Simulation summary

Formula; Case; Functional; Remark; Result
amorphous In-Ga-O with In:Ga = 2:1; O atom (neighbours In at 2.07 Å (which has 7 O), In at 2.20 Å (6 O), In at 2.22 Å (6 O), In at 2.44 Å (6 O)), melt-quench model no. 8, without defects, 1 eV smearing, energy calibration from the experimental ZnO peak position; r2SCAN with a full core hole; "such values missed their lab check; a learned potential made the glass"; "O K-edge onset energy (σ = 0.25 Mb) 531.18 eV; O K-edge XAS centroid (528–548 eV) 538.37 eV; position of the 1st of 3 absorption peaks at the O K edge 532.8 eV; O K-edge absorption peak energy (2nd of 3 peaks) 537.2 eV; energy of the 3rd of 3 absorption maxima at the oxygen K edge 539.4 eV"
low-density a-InGaZnO₄ (ρ = 5.24 g/cm³); O atom (neighbours Ga at 1.90 Å (which has 4 O), Ga at 1.95 Å (4 O), Zn at 2.11 Å (4 O), In at 2.27 Å (6 O)), melt-quench model no. 6, without defects, 1 eV smearing, energy calibration from the experimental ZnO peak position; LAK with a full core hole on r2SCAN geometries; "such values missed their lab check; a learned potential made the glass"; "O K-edge onset energy (σ = 0.25 Mb) 532.79 eV; O K-edge XAS centroid (528–548 eV) 538.27 eV; photon energy at the only peak of the oxygen K-edge X-ray absorption spectrum 536.3 eV"